{"compound": "SrCuGe", "space_group": "P63/mmc", "method": "BEEF-vdW", "remark": "without LO-TO splitting", "highest zone-center phonon [cm⁻¹]": 206}
{"compound": "AgBiCu₂", "space_group": "Pmmn", "method": "HSE06", "remark": "without LO-TO splitting", "highest zone-center phonon [cm⁻¹]": 179}
{"compound": "FrLuTe2", "space_group": "P63/mmc", "method": "PET-MAD-S 1.6 (machine-learned potential)", "remark": "without LO-TO splitting", "highest zone-center phonon [cm⁻¹]": 138}
{"compound": "beta-tin", "space_group": "I4₁/amd", "method": "optB88-vdW", "remark": "without LO-TO splitting", "highest zone-center phonon [cm⁻¹]": 120, "lab value": "highest zone-centre phonon = 132.5 cm⁻¹ (β-Sn, Γ5 mode, neutron scattering)"}
{"compound": "HgMgYZn₂", "space_group": "I4̄m2", "method": "PBEsol", "remark": "without LO-TO splitting", "highest zone-center phonon [cm⁻¹]": 250}
{"compound": "Al₆AuBa", "space_group": "P4/mmm", "method": "PBEsol", "remark": "without LO-TO splitting", "highest zone-center phonon [cm⁻¹]": 379}
{"compound": "NbFe2Ni", "space_group": "P4/mmm", "system": "at 2.5 GPa", "method": "MACE-MPA-0 (machine-learned potential)", "remark": "without LO-TO splitting", "highest zone-center phonon [cm⁻¹]": 269}
{"compound": "CrMn2Ru", "space_group": "Fm-3m", "method": "r²SCAN", "remark": "without LO-TO splitting", "highest zone-center phonon [cm⁻¹]": 269}
{"compound": "trilayer nickelate La438", "method": "r²SCAN", "remark": "without LO-TO splitting", "highest zone-center phonon [cm⁻¹]": 504}
{"compound": "TiRu3", "space_group": "Pm-3m", "method": "PBEsol", "remark": "without LO-TO splitting", "highest zone-center phonon [cm⁻¹]": 241}
{"compound": "IK₂O₆Y", "space_group": "Fm3̄m", "system": "+3% biaxial strain in the (001) plane, other dimensions held", "method": "rVV10", "remark": "without LO-TO splitting", "highest zone-center phonon [cm⁻¹]": 692}
{"compound": "BrCaO₆Rh", "space_group": "P312", "method": "PBEsol", "remark": "without LO-TO splitting", "highest zone-center phonon [cm⁻¹]": 683}
{"compound": "InAl3Se4", "space_group": "P63mc", "system": "at 3 GPa", "method": "HSE06+D3(BJ)", "remark": "without LO-TO splitting", "highest zone-center phonon [cm⁻¹]": 491}
{"compound": "Au₂Ba₂CoO₂Se₂", "space_group": "I4/mmm", "system": "on the lattice of Ba2Ag2CoO2Se2", "method": "PBEsol", "remark": "without LO-TO splitting", "highest zone-center phonon [cm⁻¹]": 389}
{"compound": "Cs2PdF3Cl", "space_group": "Amm2", "method": "LC-ωPBE", "remark": "without LO-TO splitting", "highest zone-center phonon [cm⁻¹]": 509}
{"compound": "CuLiTi₄", "space_group": "Cmmm", "system": "on the lattice of Zr4LiCu", "method": "PBEsol", "remark": "without LO-TO splitting", "highest zone-center phonon [cm⁻¹]": 353}